We ran PBEsol ΔSCF on r²SCAN+rVV10 geometries on a surface O atom (bonded to H and Si, and to Zr of the adsorbate; level with the adsorbate-free surface's top heavy atom) beside the adsorbed product of the step Zr-O-H* + Hf(NMe2)4 → Zr-O-Hf(NMe2)3* + HNMe2 (earlier: ZrCl4 binds at O-H and loses Cl as HCl, then H2O replaces the grafted group's Cl with OH, releasing HCl (three times)) on hydroxylated α-cristobalite SiO2(101) (single silanols, 4.9 OH/nm²) (coverage 0.61 per nm²) (remark: its lab check passed, but had no case like this; the product may have lower forms) and found that its EB(O 1s) (adsorbate-free surface E_vac = 0, calibrated to one experimental line) is 539.28 eV and its O 1s core-level shift with respect to the substrate line is 1.34 eV.

We ran r²SCAN ΔSCF on r²SCAN+rVV10 geometries on an O atom (in C3H5O2; bonded to C; accepting an H bond from O) of reacted EtCOOH (split into C3H5O2 (on Al) and H (on O)) on bare α-Al2O3(0001) (coverage 0.73 per nm²) (remark: other products may be lower) and found that its EB(O 1s) (adsorbate-free surface E_vac = 0, calibrated to one experimental line) is 537.03 eV, its O 1s core-level shift with respect to the substrate line is 1.69 eV, its initial-state contribution to the substrate-referenced oxygen 1s binding-energy shift is 1.12 eV and its final-state contribution to the O 1s core-level shift relative to the substrate peak is 0.57 eV.

We ran r²SCAN ΔSCF on r²SCAN+rVV10 geometries on a surface O atom (bonded to 2 Hf, and to In of the adsorbate; level with the adsorbate-free surface's top heavy atom) beside intact adsorbed InMe3 on clean monoclinic HfO2(-111) slab (coverage 0.76 per nm²) (remark: its lab check passed, but had no case like this) and found that its EB(O 1s) (adsorbate-free surface E_vac = 0, calibrated to one experimental line) is 534.74 eV, its O 1s core-level shift with respect to the substrate line is -0.74 eV, its initial-state contribution to the substrate-referenced oxygen 1s binding-energy shift is -0.82 eV and its final-state contribution to the O 1s core-level shift relative to the substrate peak is 0.08 eV.